Simulation summary

According to r2SCAN+rVV10, a surface Ti atom (bonded to 9 Ti, and to Cl of the adsorbate; level with the adsorbate-free surface's top heavy atom; one of 5 alike) beside the adsorbed product of the step MoCl5 → MoCl4* + Cl* on bare Ti(0001) (coverage 0.84 per nm²) (remark: the product may have lower forms) has a shortest Ti-Ti bond distance of 2.77 Å, a longest Ti-Ti bond distance of 3.01 Å and a r(Ti_surf–Cl_ads) of 2.52 Å.